When RbLaMgSe₃ (rubidium lanthanum magnesium selenide) (No. 63) is calculated with r2SCAN+rVV10, the energy offset between the first and second valence bands is 0.00 eV.
When SrCaSb (strontium calcium antimonide) (No. 139) is calculated with r2SCAN+rVV10, the energy offset between the first and second valence bands is 1.69 eV.
When Cs3AsO4 (Pnma) is calculated with r2SCAN, the energy offset between the first and second valence bands is 0.00 eV.
We ran r2SCAN+rVV10 on BSF (Amm2) and found that its energy offset between the first and second valence bands is 1.64 eV.
When KSr2AcTe4 (P2/m) is calculated with r2SCAN+rVV10, the energy offset between the first and second valence bands is 0.00 eV.
We ran r2SCAN+rVV10 on Ba3Se2S (C2/c) and found that its energy offset between the first and second valence bands is 0.00 eV.
When K₂ZrRe₂N₆ (potassium zirconium rhenium nitride) (No. 12) is calculated with r2SCAN, the energy offset between the first and second valence bands is 0.35 eV.
We ran r2SCAN+rVV10 on NaSmMgCl6 (P-31c) and found that its energy offset between the first and second valence bands is 0.02 eV.